First-principles data

Q: What does harmonic transition-state theory on r2SCAN+rVV10//rev-vdW-DF2 give for the decomposition of surface-bound Si2H6 to surface-bound SiH3SiH2 and H on Mo(110) with 8.0 coadsorbed O atoms per nm² (slab cell with a surface area of 1.12 nm²) (remark: the same calculation in rev-vdW-DF2 missed its lab check on clean surfaces' barriers; the layer rearranges into a higher form than its reference, and a lower one may exist; an adsorbate has partly split; an adsorbed state may be short-lived; it may split as it lands)?
A: The base-10 logarithm of the forward reaction rate constant in s⁻¹ at 200 °C is 12.7, the base-10 logarithm of the forward reaction rate constant in s⁻¹ at 300 °C is 12.7 and the base-10 logarithm of the forward reaction rate constant in s⁻¹ at 400 °C is 12.8.

Q: What does harmonic transition-state theory on rev-vdW-DF2 give for the reaction Ru(chd)(CO)3* + O* → Ru(cyclo[CH2CHCHCHCHCH])(CO)3* + OH* on Ru(0001) (chd: 1,3-cyclohexadiene) (remark: this method missed its lab check on barriers)?
A: The log10(kf/s⁻¹) at 200 °C, per site at unit coverages is -4.2, the log10(kf/s⁻¹) at 300 °C, per site at unit coverages is -1.2, the log10(kf/s⁻¹) at 400 °C, per site at unit coverages is 0.9 and the log10 of the reverse rate constant in s⁻¹ at 300 °C, per site at unit coverages is -0.2.

Q: What does harmonic transition-state theory on RPBE//rev-vdW-DF2 give for the surface step Ir(CH2CHCH2)* + O* → Ir* + CH2CH(CH2)O* on an Ir(211) surface (remark: the saddle is only one stage's, and another may be higher; DFT didn't follow the whole path)?
A: The log10(kf/s⁻¹) at 200 °C, per site at unit coverages is -15.6, the log10(kf/s⁻¹) at 300 °C, per site at unit coverages is -10.7, the log10(kf/s⁻¹) at 400 °C, per site at unit coverages is -7.2 and the log10 of the reverse rate constant in s⁻¹ at 300 °C, per site at unit coverages is 3.2.

Q: What does harmonic transition-state theory on r2SCAN+rVV10//rev-vdW-DF2 give for the reaction cyclo[CCCH2CH2CHCHCH2CH]* + O* → cyclo[CCCH2CH2CCHCH2CH]* + OH* on Rh(211) (remark: the same calculation in rev-vdW-DF2 missed its lab check on barriers; the slab's lower magnetic state isn't used)?
A: The log10(kf/s⁻¹) at 200 °C, per site at unit coverages is -3.8, the log10(kf/s⁻¹) at 300 °C, per site at unit coverages is -0.8, the log10(kf/s⁻¹) at 400 °C, per site at unit coverages is 1.3 and the log10 of the reverse rate constant in s⁻¹ at 300 °C, per site at unit coverages is -0.3.